r2SCAN+rVV10 predicts that the band of the O-H stretch of OH bonded to Si (2 modes per cell) at the reacting site before the step O-H* + SiCl4 → O-SiCl3* + HCl on amorphous SiO2 with a surface OH density of 4.1 nm⁻² (simulation cell of 1.5 nm²) (remark: not checked against measurements; one small patch, and a learned potential made the glass) has an absolute IR intensity A per cell (E-field perpendicular to the surface) of 65 km/mol.
rev-vdW-DF2 gives the reaction Rh(acac)(CO)2* + O* → Rh(CO)2* + CH3C(O)2CHC(CH3)O* on Rh(211) (acac: acetylacetonate) (remark: this method puts whole depositions too far uphill) an energy of reaction with all species adsorbed separately of 0.53 eV.
PBEsol on r2SCAN+rVV10 geometries gives a free-standing (110) film of 4 cation layers cut from rutile (P42/mnm) TiO2 (2×1 cell, with 1 H2O taken up on each face per 38 Å² cell) (remark: not checked against measurements; sensitive to the arrangement of H) an absolute vacuum-level difference between the two surfaces of 0.01 eV.
HISS gives vacant O site in amorphous In–Zn oxide (In:Zn = 2:1) (sample average) (remark: a learned potential made the glass; not checked against measurements; some of its traps are shallow in r2SCAN, and may ionise in a larger cell) a thermodynamic (+2/0) level measured downwards from the conduction band minimum, with the site optimized separately for each charge state of -0.29 eV.
LAK + defect scattering theory predicts that a substitutional titanium impurity at the ruthenium site (TiRu) in Al3Ru2 in I4/mmm (remark: not checked against measurements) has an orientationally averaged specific residual resistivity (dilute limit) of 28.6 μΩ cm per at.%.
LAK + Landauer transport gives Σ5 (310)[001] symmetric tilt grain boundary of Cu3Au-type Al3Sc with substitutional P on Sc sites (boundary loaded with 0.95 solute atoms per nm²) (remark: the same calculation in r2SCAN missed its lab check on pure metals' clean boundaries; may not be converged) a solute-induced increase in specific grain boundary resistance of 0.29 fΩ m², an AR of 2.10 fΩ m², a mean probability of electron backscattering at the interface of 54.8 % and a Landauer G/A of 0.2611 ×10¹⁵ S/m².
ωB97X-D3(BJ) gives gaseous ZrF4⁻ (doublet, anion of: zirconium tetrafluoride) a distance from central Zr to ligand F of 1.987 Å, a F-Zr-F bond angle (min.) of 95 deg and a widest F–Zr–F angle of 145 deg.
LAK on r2SCAN geometries predicts that a Ga atom (bonded to 5 O; 3.46 Å from the defect) at interstitial H (charge -1; as H on metal; nearest metals Ga at 1.5 Å, Ga at 2.3 Å, Ga at 3.0 Å, Ga at 3.4 Å and Ga at 3.5 Å) in glassy Ga2O3 (remark: such values missed their lab check; a learned potential made the glass; usually not the lowest form at this charge; includes a lasting rearrangement of the glass) has a ⁷¹Ga C_Q of 13.0 MHz.
B2GP-PLYP-D3(BJ)//ωB97X-D3(BJ) predicts that gaseous MnMe (name: methylmanganese) (remark: the quintet is spin-contaminated, so the true gap may differ much; a ground state's spin is unsure) has an E_el(quintet) − E_el(septet) of 0.12 eV.
LAK predicts that NiZrH in Cmcm (relaxed using the r2SCAN functional, a the shortest axis and b the longest) has a ballistic-limit conductance per cross-sectional area, current crossing the (111) plane of 0.835 ×10¹⁵ S/m².
r2SCAN with half a core hole gives an O atom (neighbours Ga at 1.94 Å (which has 5 O), Zn at 2.02 Å (4 O), In at 2.11 Å (5 O), Zn at 2.27 Å (5 O)) in InGaZnO4 (amorphous, low density, 5.53 g/cm³) (quenched structure 4, no defects, broadening of 1 eV, energy axis shifted so the ZnO peak matches experiment) (remark: not checked against measurements; a learned potential made the glass) an oxygen K-edge photoabsorption cross section at peak 1 of 3 of 0.87 Mb, an O K-edge XAS peak cross-section (peak 2 of 3) of 1.10 Mb and an O K-edge XANES intensity at the top of peak 3 of 3 (as a cross section) of 0.59 Mb.
ωB97M-V//ωB97X-D3(BJ) gives the reaction Ti(NH2)(g) → Ti(g) + NH2(g) (remark: not checked against measurements; a ground state's spin is unsure) a bond dissociation energy at 0 K of 3.27 eV.
LAK gives Al3Pt5 in Pbam (r2SCAN cell and atomic positions, with b > a > c) an average Fermi velocity of 5.88 ×10⁵ m/s.
LAK on r2SCAN geometries predicts that Se-doped InP (F-43m, 6.1×10²⁰ cm⁻³, 3.12% of P sites substituted) (periodic impurity array (q = 0), undoped r2SCAN+rVV10 latt. params., w/o SOC) (remark: not checked against measurements; the sampled k-points may miss some valleys) has a Fermi level relative to the conduction band minimum of the undoped host at the same electron concentration with a jellium background of 0.817 eV.
r2SCAN+rVV10 gives wurtzite Al0.75Sc0.25N with Y on 16.7% of the cation sites ((0001) film at -2% biaxial strain, one quasi-random Al28Sc12Y8N48 cell) (remark: not checked against measurements) a longitudinal sound velocity v_33^D of 8.27 km s⁻¹.
r2SCAN + Kubo-Greenwood on PBEsol geometries gives randomly placed Si atoms on Hf sites in HfN in Fm-3m (12.0 per 100 lattice sites, or 24% of the Hf sites, atoms at rest, averaged over directions) (remark: not checked against measurements; the lattice partly rebuilt itself on relaxing; not fully relaxed) a residual (zero-temperature) resistivity of 180 μΩ-cm and a residual resistivity per unit defect concentration of 15 μΩ cm per % of sites.